Fe2TeI3 (Cm); r²SCAN+U+rVV10; formation energy from the elements: -0.20 eV per atom